We ran SCAN+rVV10 on a neutral O self-interstitial in Ba2TiRuO6 (I4/mmm, no. 139) (30-atom host supercell) and found that its density of states within about 0.4 eV of the Fermi level is 0.170 states/eV per atom, its spin polarisation near the Fermi level is -97.47 %, its net spin moment of the cell is 6 μB and its largest spin moment on one atom is 1.507 μB.
We ran GGA-PBEsol on a neutral W vacancy (site 2 of 2) in W2Ir5Pt (Amm2) (32-atom cell) and found that its density of states within about 0.4 eV of the Fermi level is 0.573 states/eV per atom.
We ran r2SCAN+SOC on Cu at the Si position in Ba2Ga3Si (Fmmm, no. 69) (1-in-4 replacement) and found that its density of states within about 0.4 eV of the Fermi level is 0.499 states/eV per atom.
When Si at the C position (next to 3 Ta and 3 Zr) in Zr2Ta2WC5 (C2/m, no. 12) (1-in-15 replacement) is calculated with GGA-PBEsol, the density of states within about 0.4 eV of the Fermi level is 0.281 states/eV per atom.
We ran MGGAC on ordered CaIn0.5Ga0.5N (P4mm, no. 99) (remark: doubtful) and found that its density of states within about 0.4 eV of the Fermi level is 0.110 states/eV per atom.
We ran r²SCAN on Se substituting for S (site 3 of 3) in Ag2GaS3 (Cc) (1 in 24) and found that its density of states within about 0.4 eV of the Fermi level is 0.514 states/eV per atom.
When Pt8AgAu (P2/m) is calculated with GGA-PBEsol, the density of states within about 0.4 eV of the Fermi level is 1.217 states/eV per atom, the shear modulus (Hill average) is 62.98 GPa, the Young's modulus (Hill average) is 174.5 GPa, the highest zone-centre vibration of the computed cell is 209.3 cm⁻¹, the energy of mixing from Pt4Ag and Pt4Au in the R-3m structure is -5.824 meV/atom and the Poisson's ratio (Hill average) is 0.385.
We ran HSE06+D3(BJ) on Cl at the Te position (3-fold site) in In3Te4 (R-3m, no. 166) (1-in-16 replacement) (remark: doubtful) and found that its density of states within about 0.4 eV of the Fermi level is 0.202 states/eV per atom.
We ran r²SCAN on Cr15Ge (Pm-3m, no. 221) (remark: doubtful) and found that its density of states within about 0.4 eV of the Fermi level is 0.428 states/eV per atom, its spin polarisation near the Fermi level is -31.71 % and its largest spin moment on one atom is 2.675 μB.
We ran r²SCAN on neutral interstitial He in LaZr8 (I4/mmm, no. 139) (27-atom host supercell) and found that its density of states within about 0.4 eV of the Fermi level is 1.221 states/eV per atom.
When a neutral Mo antisite on the Zr site in ZrMoSeTe3 (P3m1, no. 156) (24-atom host supercell) is calculated with MGGAC, the density of states within about 0.4 eV of the Fermi level is 0.377 states/eV per atom.
We ran HSE06 on Mo6AgSe8 (R-3, no. 148) and found that its density of states within about 0.4 eV of the Fermi level is 0.414 states/eV per atom.
When In at the Zn position in Ca3Zn2As4 (C2/m, no. 12) (1-in-8 replacement) is calculated with mBEEF, the density of states within about 0.4 eV of the Fermi level is 0.091 states/eV per atom.
We ran LDA on Co at the vanadium position in mcbirneyite (copper(II) orthovanadate) (1-in-4 replacement) and found that its density of states within about 0.4 eV of the Fermi level is 0.454 states/eV per atom, its net spin moment of the cell is 0.007 μB and its largest spin moment on one atom is 0.009 μB.
When Se at the P position (6-fold site) in Mo2P3 (P-6m2, no. 187) (1-in-21 replacement) is calculated with r²SCAN, the density of states within about 0.4 eV of the Fermi level is 0.261 states/eV per atom.
When Mn at the Co position (site 1 of 2) in Ru7Co3 (P-6m2, no. 187) (16.7% Mn doping) is calculated with LDA, the density of states within about 0.4 eV of the Fermi level is 1.057 states/eV per atom, the spin polarisation near the Fermi level is -1.92 % and the largest spin moment on one atom is 0.961 μB.
When a neutral Al vacancy in Ni3CuAl2 (Cmmm, no. 65) (36-atom host supercell) is calculated with r²SCAN, the density of states within about 0.4 eV of the Fermi level is 0.511 states/eV per atom.
We ran HSE06 on a neutral S vacancy (site 1 of 3) in Y6BS5 (C2/m) (36-atom cell) and found that its density of states within about 0.4 eV of the Fermi level is 0.282 states/eV per atom.
We ran r2SCAN+D3(BJ) on Ta6Re6S23Cl (P1) and found that its density of states within about 0.4 eV of the Fermi level is 0.238 states/eV per atom.
When Mn substituting for Ni in MgRh2NiN (P4/mmm) (1 in 6) is calculated with r²SCAN, the density of states within about 0.4 eV of the Fermi level is 0.634 states/eV per atom, the spin polarisation near the Fermi level is 3.60 %, the net spin moment of the cell is 1.856 μB and the largest spin moment on one atom is 3.196 μB.
We ran GGA-PBEsol on a neutral Al vacancy in Ni2ZnAl2 (P-3m1) (30-atom cell) and found that its density of states within about 0.4 eV of the Fermi level is 0.470 states/eV per atom.
We ran r²SCAN on Zr substituting for Ti in B11 TiAg (P4/nmm) (1 in 16) and found that its density of states within about 0.4 eV of the Fermi level is 0.520 states/eV per atom.
When PtNi2Cu5 (Pbam, no. 55) is calculated with GGA-PBEsol, the density of states within about 0.4 eV of the Fermi level is 0.837 states/eV per atom.
When C substituting for S (next to 2 Cu and 2 Ge) in Cu2GeS3 (Imm2) (1 in 15) is calculated with GGA-PBEsol, the density of states within about 0.4 eV of the Fermi level is 0.291 states/eV per atom.
When a neutral Pd vacancy (next to 4 Al and 8 Pd) in Pd5Au2Al (I4/mmm) (32-atom cell) is calculated with GAM, the density of states within about 0.4 eV of the Fermi level is 0.671 states/eV per atom.
When Li at the Pd position in Ba8Pd3Cu (R-3m, no. 166) (1-in-6 replacement) is calculated with HSE06, the density of states within about 0.4 eV of the Fermi level is 0.743 states/eV per atom.
We ran r²SCAN on ordered Mg0.5Cd1.5Cu3Si (P3m1, no. 156) (remark: doubtful) and found that its density of states within about 0.4 eV of the Fermi level is 0.206 states/eV per atom.
We ran HSE12 on Pt at the Ru position in TiRu4Al3 (I4/mmm, no. 139) (1-in-16 replacement) and found that its density of states within about 0.4 eV of the Fermi level is 0.410 states/eV per atom.
We ran GGA-PBEsol on Hf6Ni2CO (C2/m) and found that its density of states within about 0.4 eV of the Fermi level is 0.535 states/eV per atom, its shear modulus (Hill average) is 92.85 GPa, its Young's modulus (Hill average) is 236.7 GPa, its highest zone-centre vibration of the computed cell is 594.2 cm⁻¹, its energy of mixing from Hf3NiC and Hf3NiO in the Cmcm structure is -23.31 meV/atom and its Poisson's ratio (Hill average) is 0.275.
We ran mBEEF on Er at the In position (11-fold site) in Ni2In3 (P-3m1, no. 164) (1-in-18 replacement) and found that its density of states within about 0.4 eV of the Fermi level is 0.458 states/eV per atom, its spin polarisation near the Fermi level is -24.19 %, its net spin moment of the cell is 2.923 μB and its largest spin moment on one atom is 2.611 μB.
We ran r²SCAN on Pd at the Pt position in NaPt3O4 (Pm-3n, no. 223) (1-in-12 replacement) and found that its density of states within about 0.4 eV of the Fermi level is 0.201 states/eV per atom.
When Lu at a substitutional site in 3C-silver (1-in-27 replacement) is calculated with r2SCAN+SOC, the density of states within about 0.4 eV of the Fermi level is 0.304 states/eV per atom.